Computed values

- Cs4BiTaCl12 in R-3m: DFT (PBE) enthalpy of formation -1.7 eV atom⁻¹